Calculated properties

At the r²SCAN+rVV10 level, a Si atom (in C4H12NO3Si; bonded to N and 2 C, and to O of the surface) of the adsorbed product of the step O-SiMe2(NMe2)* + O3 → O-SiMe2(NMeCH2-OOOH)* (earlier: SiMe2(NMe2)2 binds at O-H and loses NMe2 as HNMe2) on α-cristobalite SiO2(101) with 4.9 single silanols per nm² (coverage 0.61 per nm²) (remark: the product may have lower forms) shows a bond distance R(Si–N) of 1.78 Å, a bond distance R(Si–C) of 1.85 Å, a d(Si–O_surf) of 1.64 Å and a height z (z = 0 at the top heavy atom of the adsorbate-free surface) of 1.6 Å.